Q: What does PBEsol give for In in I4/mmm (+3% uniaxial strain along [001])?
A: The D(E) averaged from about 0.2 eV below to about 0.2 eV above E_F is 0.421 states/eV per atom and the ⟨v_F⟩ is 15.73 10⁵ m/s.